compound, space group, theory, mean distance from the Se site to its first shell of neighbours [Å]
LaNbSe4, C2/c, DFT (PBEsol), 2.537